First-principles data

Calculations on an unsupported (101) nanosheet comprising 2 cationic layers of t-Hf$_{0.5}$Zr$_{0.5}$O$_{2}$ (P42/nmc) (indexed on a 3.6 × 3.6 × 5.2 Å cell, Hf and Zr in alternate planes, in-plane lattice relaxed, with areas as cut, bare) with r²SCAN+rVV10 (remark: this method missed its lab check; the film left that phase as it relaxed, and what it became depends on the search) yield a bulk-referenced out-of-plane strain between cation planes 1 and 2 (labeled from the surface, two-face average) of 3.8 %.

Calculations on a vacuum-separated HfO$_{2}$ (111) slab containing 5 cation planes and constructed from the cubic structure (space group Fm-3m) (at -1.5% biaxial strain, bare, held to its symmetry) with r²SCAN+rVV10 (remark: this method missed its lab check; keeps its phase only while its symmetry is held) yield a bulk-referenced out-of-plane strain between cation planes 1 and 2 (labeled from the surface, two-face average) of -1.5 % and a bulk-referenced out-of-plane strain between cation planes 2 and 3 (labeled from the surface, two-face average) of 0.3 %.